Calculated properties

Q: What does r2SCAN+U+rVV10 give for the (100) face of monoclinic MnPdO<sub>4</sub> in C2/m (terminated by 2 O over MnPd)?
A: The surface energy is 0.21 J/m2.

Q: What does HSE06 give for the (011) face of monoclinic Ge(TeO<sub>3</sub>)<sub>2</sub> in P2<sub>1</sub>/c (terminated by O over Te and O, from the bulk band edges)?
A: The electron affinity is 2.23 eV.

Q: What does r2SCAN give for a complex of N substituting for O and an O monovacancy in rutile germanium dioxide in P4<sub>2</sub>/mnm?
A: The binding energy (positive if they attract) (N_O(0) + v_O(+2) → N_O–v_O(+2)) is 0.46 eV, the binding energy (positive if they attract) (N_O(-1) + v_O(+2) → N_O–v_O(+1)) is 1.43 eV and the binding energy (positive if they attract) (N_O(-1) + v_O(0) → N_O–v_O(-1)) is 0.39 eV.

Q: What does HSE06 give for Si substituting for Al in orthorhombic CuHg<sub>2</sub>AlTe<sub>4</sub> in Pmn2<sub>1</sub>?
A: The transition level above valence band (+1/0) is 1.01 eV and the transition level below conduction band (+1/0) is 0.00 eV.

Q: What does r2SCAN with HSE06 band edges give for Mg on La's site in LaCuOSe in P4/nmm (in the growth that favours it most)?
A: The formation energy with Fermi level in mid gap is 0.19 eV.

Q: What does HSE06 give for F substituting for O in orthorhombic TiSn<sub>3</sub>O<sub>8</sub> in Immm (8m site at (0.24, 0, 0.19)) (remark: further charges may be stable)?
A: The transition level above valence band (+1/0) is 3.14 eV and the transition level below conduction band (+1/0) is 0.64 eV.

Q: What does HSE06 give for Sb substituting for Ge in chalcopyrite magnesium germanium phosphide?
A: The transition level above valence band (+1/0) is 1.77 eV, the transition level below conduction band (+1/0) is 0.33 eV, the transition level above valence band (0/-1) is 1.88 eV and the transition level below conduction band (0/-1) is 0.22 eV.

Task: estimate the HSE06 result for the (001) face of monoclinic bismuth diselenide (BiSe<sub>2</sub>) in C2/m (terminated by Se over Bi, from the bulk band edges).
Answer: electron affinity 3.86 eV